First-principles data

Formula, System, Method, Remark, Result
a-SiO2 (4.1 OH/nm²), "C atom (in CH3Ga; bonded to 3 H and Ga) of the adsorbed product of the step O-H* + O-GaMe2* → (O)2GaMe* + CH4 (earlier: GaMe3 binds at O-H and loses Me as CH4), θ = 0.69 nm⁻²", PBEsol ΔSCF on r²SCAN+rVV10 geometries, "its lab check passed, but had no case like this; one small patch, and a learned potential made the glass; the surface is metastable, as it has a lower form; the product may have lower forms", "C 1s core ionization energy (relative to the vacuum level of the surface with no adsorbate, calibrated using one experimental peak) 290.41 eV"
"Al2O3 (amorphous, 7.2 surface F per nm²)", "C atom (bonded to 3 H and Si; one of 3 alike) of intact adsorbed SiMe3(NMe2), θ = 0.90 nm⁻²", r²SCAN ΔSCF on r²SCAN+rVV10 geometries, "its lab check passed, but had no case like this; one small patch, and a learned potential made the glass; the surface is metastable, as it has a lower form; a bond of the surface opens", "C 1s core ionization energy (relative to the vacuum level of the surface with no adsorbate, calibrated using one experimental peak) 290.67 eV"
bare (0001)-oriented ruthenium surface, "C atom (bonded to 3 H and N; one of 8 alike) of intact adsorbed Mo(NMe2)4, θ = 0.99 nm⁻²", r²SCAN ΔSCF on r²SCAN+rVV10 geometries, "its lab check passed, but had no case like this", binding energy E_b of the carbon 1s level with respect to the Fermi energy after calibration to one experimental line 285.53 eV
"Si(100)-(2×1):H,OH with one of each on every dimer and all OH along the same edge of the row", "C atom (in C5H2F6O2; bonded to 2 C and O) of reacted hexafluoroacetylacetone (enol) (inserted into a surface Si-Si bond), θ = 0.85 nm⁻²", HSE06 ΔSCF on r²SCAN+rVV10 geometries, "its lab check passed, but had no case like this; other products may be lower; less sure, as electrons probably drifted into a level that the hole pulls down", "C 1s core ionization energy (relative to the vacuum level of the surface with no adsorbate, calibrated using one experimental peak) 291.42 eV"
bare C54-phase TiSi2(001), "C atom (in C3H9Si; bonded to 3 H and Si, and to Ti of the surface) of reacted SiMe3Cl (split into C3H9Si (on Si and Ti) and Cl (on Ti)), θ = 0.64 nm⁻²", RPBE ΔSCF on r²SCAN+rVV10 geometries, "its lab check passed, but had no case like this; the thin slab distorts; the surface is metastable, as it has a lower form; other products may be lower", binding energy E_b of the carbon 1s level with respect to the Fermi energy after calibration to one experimental line 284.55 eV
pristine monoclinic HfO2(-111), "C atom (bonded to 2 H, C and Al; C-C 1.54 Å, C-Al 1.98 Å) of intact adsorbed AlEt3, θ = 0.76 nm⁻²", r²SCAN ΔSCF on r²SCAN+rVV10 geometries, "its lab check passed, but had no case like this", "C 1s core ionization energy (relative to the vacuum level of the surface with no adsorbate, calibrated using one experimental peak) 288.12 eV"
bare (110)-oriented molybdenum surface, "C atom (in C2H6In; bonded to 3 H and In, and to Mo of the surface) of the adsorbed product of the step InMe3 → InMe2* + Me*, θ = 0.89 nm⁻²", r²SCAN ΔSCF on r²SCAN+rVV10 geometries, "its lab check passed, but had no case like this; the product may have lower forms", binding energy E_b of the carbon 1s level with respect to the Fermi energy after calibration to one experimental line 283.28 eV